V3GeTe5Se (space group Fmm2, No. 42) / DFT (PBE) (remark: doubtful: the k-points may have missed a band edge, or a crossing of bands) / hole mass (harmonic mean over directions): 3.182 m_e
Ba2CaWO6 (space group I4/m), -4.5% biaxial strain in the (110) plane / r2SCAN meta-GGA (remark: doubtful) / hole mass (harmonic mean over directions): 2.564 m_e
AlGaO3 (space group Cm, No. 8), +3% uniaxial strain along [001], other dimensions held / rev-vdW-DF2 / hole mass (harmonic mean over directions): 3.551 m_e
AlB6N7 (space group Fmm2), at 1 GPa / PBE+D3(BJ) / hole mass (harmonic mean over directions): 1.151 m_e
ZrSi4GeN8 (space group I-4, No. 82) / GFN1-xTB (tight binding) (remark: doubtful) / hole mass (harmonic mean over directions): 7.667 m_e
ordered WSe1.5S0.5 (space group Cm, No. 8), +3% biaxial strain in the (100) plane, other dimensions held / optB88-vdW / hole mass (harmonic mean over directions): 0.761 m_e / energy relative to the unstrained cell: 26.09 meV/atom / mean in-plane stress, positive in tension: 6.339 GPa
GaIn2N3 (space group Cm, No. 8), -0.5% biaxial strain in the (010) plane / DFT (PBEsol) (remark: doubtful: the gap is so narrow that the bands may be inverted) / hole mass (harmonic mean over directions): 0.090 m_e
ordered Hf0.75Zr0.25Se2 (space group C2/m, No. 12), -1% biaxial strain in the (100) plane / DFT (PBE) / hole mass (harmonic mean over directions): 0.242 m_e
AlInSc2N4 (space group Cmmm, No. 65), -2% uniaxial strain along [100] / LAK / hole mass (harmonic mean over directions): 0.385 m_e / energy relative to the unstrained cell: 5.859 meV/atom / uniaxial stress, positive in tension: -8.445 GPa
PtTiS4 (space group P2/m, No. 10) / PBE+D3(BJ) (remark: doubtful: the gap is so narrow that the bands may be inverted) / hole mass (harmonic mean over directions): 0.438 m_e
Li2BaSrH6 (space group P4/mmm) / PBE+D3 (remark: doubtful) / hole mass (harmonic mean over directions): 0.310 m_e
ordered ZrSe1.5S0.5, free-standing 2D crystal, +3% biaxial strain in its plane / DFT (PBE) / hole mass (harmonic mean over directions): 0.199 m_e
ZrTi3O8 (space group P1) / r2SCAN meta-GGA / hole mass (harmonic mean over directions): 1.605 m_e
Hf2LaNaO6 (space group I-42m, No. 121) / DFT (PBE) / hole mass (harmonic mean over directions): 1.237 m_e
magnesite (MgCO3), -1.5% biaxial strain in the (11-20) plane / DFT (PBE) (remark: doubtful) / hole mass (harmonic mean over directions): 3.013 m_e
AlIn5P4As2 (space group Cm, No. 8) / DFT (PBE) / hole mass (harmonic mean over directions): 0.130 m_e
monoclinic ZrO2 (space group P21/c) / DFT (PBEsol) (remark: doubtful) / hole mass (harmonic mean over directions): 2.502 m_e
ideal β-cristobalite SiO2 / rev-vdW-DF2 (remark: doubtful) / hole mass (harmonic mean over directions): 1.536 m_e
ordered Cd0.5Zn0.5Te (space group P3m1, No. 156), -3% uniaxial strain along [11-20], other dimensions held / r2SCAN meta-GGA / hole mass (harmonic mean over directions): 0.262 m_e
TaSbV2O10 (space group P4, No. 75) / DFT (PBE) (remark: doubtful) / hole mass (harmonic mean over directions): 2.026 m_e
Ag2FCl (space group P4/mmm, No. 123) / LAK / hole mass (harmonic mean over directions): 0.732 m_e
GaScYN3 (space group Cm, No. 8), -3% biaxial strain in the (001) plane / DFT (PBEsol) / hole mass (harmonic mean over directions): 0.320 m_e / energy relative to the unstrained cell: 27.10 meV/atom / mean in-plane stress, positive in tension: -12.58 GPa
Hf2ScKO6 (space group P4/mmm, No. 123) / DFT (PBEsol) (remark: doubtful) / hole mass (harmonic mean over directions): 1.179 m_e
TiSnCa2O6 (space group P4/mmm, No. 123) / mBJ / hole mass (harmonic mean over directions): 1.436 m_e